| Crystal | Symmetry | Case | Functional | Remark | Result |
|---|---|---|---|---|---|
| MgCd2SSe2 | Immm | - | DFT-r2SCAN | - | directionally averaged hole effective mass (harmonic mean) 0.500 m₀ |
| NiAl₂ intermetallic | I4/mmm, no. 139 | (100) facet, 10.0 Å film | DFT-HSE06 | - | electronic density of states near the Fermi level (within about 0.2 eV) 0.426 states/eV per atom |
| TiFe4Au | F-43m | neutral Ti-on-Au antisite, 24-atom cell | DFT-PBEsol | doubtful | avg. 1NN radial relaxation around the defect (+ outward, − inward) -0.015 Å; greatest distance moved by any host atom 0.038 Å |
| Bi3InTe6 | Cm | - | HSE06+D3(BJ) | - | calculated largest Eg near the Fermi energy 0.515 eV; calculated HOMO-LUMO gap 0.515 eV |
| GeTe₂ | - | (001) film, about 12 Å thick, with S for the outermost Te | DFT-HSE06 | - | calculated smallest direct gap 0.931 eV |
| GeAs₂Te₄ | R3̄m, no. 166 | Sc_{Te} (3-fold site), 1 in 16 | rVV10 | - | calculated HOMO-LUMO gap 0.000 eV |
| CuFeSb (copper iron antimonide) | - | (11-20) film, about 8 Å thick | DFT-HSE06 | - | electronic density of states near the Fermi level (within about 0.2 eV) 0.319 states/eV per atom; near-EF spin polarization 5.63 %; largest single-site spin moment (m_max) 3.248 Bohr magnetons |
| NiWP₂ (nickel tungsten phosphide) | P6₃/mmc, no. 194 | (101̄0) facet, 14.4 Å film | r2SCAN+rVV10 | - | surface energy per unit area 2.2 J/m² |